DFT results

When a (0001)-oriented surface of AlSiS (R-3m) is calculated with r²SCAN+rVV10, the valence band maximum below the vacuum level is 4.80 eV.
When the (001) surface of Ba2Pd(AsO4)2 (C2/m) is calculated with r²SCAN+rVV10, the valence band maximum below the vacuum level is 5.52 eV.
We ran r²SCAN+rVV10 on a (12-1)-oriented surface of BaCaBiF<sub>7</sub> (P2<sub>1</sub>/c) and found that its valence band maximum below the vacuum level is 7.58 eV.
When the (100) surface of NaAgF4 (I4/mcm) is calculated with r2SCAN, the valence band maximum below the vacuum level is 9.05 eV.